Simulation summary

Calculations on rhombohedral Pt3AlAgO8 [R3m, rhombohedral] with HSE06@PBE yield a calculated band gap E_g of 2.72 eV.